DFT results

[r2SCAN+rVV10] beta-SeO2 [Pmc21], (110) surface: ionization energy = 7.78 eV
[DFT (r2SCAN)] tetragonal BaO2: density = 5.65 g/cm³, energy above competing phases = -208 meV/atom, cohesive energy = 4.66 eV/atom; vs expt.: density 5.43 g/cm³ (tetragonal)
[DFT (r2SCAN)] YAlB4 [Cmmm]: density = 4.32 g/cm³, energy above competing phases = 15 meV/atom, cohesive energy = 5.95 eV/atom, states at Fermi level = 0.12 per eV per atom
[G0W0 from r2SCAN] TiCu3Al [Cmcm]: lifetime of electrons at 2 eV by G0W0 = 3.0 fs, inelastic mean free path of electrons at 2 eV by G0W0 = 1.2 nm, inelastic mean free path of electrons at 5 eV by G0W0 = 0.6 nm, lifetime of holes at 2 eV by G0W0 = 8.3 fs, inelastic mean free path of holes at 2 eV by G0W0 = 2.8 nm